First-principles data

[HSE06] Zn2SnO4 (space group No. 91), Cr_i (remark: this charge state isn't settled): nearest-neighbour Cr–O distance, charge state +4 = 1.72 Å, nearest-neighbour Cr–O distance, charge state +3 = 1.89 Å
[r2SCAN] orthorhombic PbZrO3, Cr_i (remark: this charge state isn't settled): nearest-neighbour Cr–O distance, charge state +6 = 1.73 Å, nearest-neighbour Cr–O distance, charge state +5 = 1.73 Å, nearest-neighbour Cr–O distance, charge state +4 = 1.84 Å, nearest-neighbour Cr–O distance, charge state +3 = 1.93 Å, nearest-neighbour Cr–O distance, charge state +2 = 1.97 Å, nearest-neighbour Cr–O distance, charge state +1 = 1.98 Å